Computed values

PBEsol predicts that Sr8IrRu3 in Pm-3m has a formation energy of 0.4 eV per atom.
RPA@PBEsol predicts that VMo2Co9 in P-3m1 (remark: doubtful: it includes the strain energy of another functional's geometry) has a formation energy of 0.0 eV per atom.
HSE06 predicts that Ag2MgHgF6 in R-3 (remark: doubtful: it includes the strain energy of another functional's geometry) has a formation energy of -2.0 eV per atom.
PET-OMat-S (machine-learned potential) predicts that Ga3AlP2Bi2 in R3m has a formation energy of -0.1 eV per atom.
PBEsol predicts that Ba4BiTe2Br in I4/mmm has a formation energy of -1.7 eV per atom.
WC gives La2Co3Ni in R-3m (remark: doubtful: it includes the strain energy of another functional's geometry) a formation energy of -0.1 eV per atom.
As measured, BaAl4 (I4/mmm) has a formation enthalpy of -0.243 eV/atom (298 K). LDA gives BaAl4 in I4/mmm a formation energy of -0.3 eV per atom.
r2SCAN+D3(BJ)-ATM predicts that In2Ga3P4Sb in R3m has a formation energy of -0.3 eV per atom.
rev-vdW-DF2 gives Hf3As4 in I-43d (remark: doubtful: it includes the strain energy of another functional's geometry) a formation energy of -0.8 eV per atom.
WC predicts that Li2SrSe2 in P-3m1 has a formation energy of -1.7 eV per atom.
HSE06 predicts that B3AlP2Sb2 in P3m1 has a formation energy of 0.0 eV per atom.
HSE06 gives CdI2Cl in C2 a formation energy of -0.7 eV per atom.
GAM predicts that Au2InBS4 in I-4 has a formation energy of -0.1 eV per atom.
rMS-RPBEl gives CdHOF in Pmn2_1 a formation energy of -1.3 eV per atom.
PET-OMat-S (machine-learned potential) gives ScInAl2N4 in R3m a formation energy of -0.9 eV per atom.
PBEsol predicts that Rb2PdF3I in Amm2 has a formation energy of -1.9 eV per atom.
HSE06 gives ScHfCo4 in F-43m (remark: doubtful: it includes the strain energy of another functional's geometry) a formation energy of 0.2 eV per atom.
PBEsol gives ZrTi5AgIn in Pmm2 a formation energy of -0.1 eV per atom.
HSE06 gives TaZr2TiN4 in Pmm2 (remark: doubtful: it includes the strain energy of another functional's geometry) a formation energy of -1.6 eV per atom.
PET-MAD-S 1.6 (machine-learned potential) predicts that Na2SCl4IBr in I4 has a formation energy of -1.0 eV per atom.
PBEsol gives ordered Mg0.8Zn0.2S in R-3m a formation energy of -1.3 eV per atom.
PET-OMAD-S (machine-learned potential) predicts that CSi2Ge3 in Imm2 has a formation energy of 0.3 eV per atom.
optB88-vdW gives Y2TiNbSi2 in P-4m2 a formation energy of -0.7 eV per atom.
rMS-RPBEl predicts that In5N3As2 in R-3m (remark: doubtful: it includes the strain energy of another functional's geometry) has a formation energy of 0.4 eV per atom.